[RPBE] SiO2 on Si(110), Si dangling bond (backed by three Si, a centre of the Pb family) near the interface, 0.9 Å into the Si from interface 1, total charge 0, reaction: Si• + NH3 → Si-NH2 + H (remark: one path at one site in one model; the bonds that change differ from those named; the released atom ends up bonded, not free; not checked against measurements): energy of the transition state with respect to the neutral dangling bond plus free NH3 = 1.26 eV